1. a-InGaZnO4 with OH coverage of 6.9 nm⁻², intact adsorbed SiMe2(NMe2)2, coverage 0.86 per nm²: r2SCAN on r2SCAN+rVV10 geometries (remark: one small patch, and a learned potential made the glass; the surface is metastable, as it has a lower form; a bond of the surface opens) shift of the vacuum level by the adsorbate (relative to the adsorbate-free surface) -0.35 eV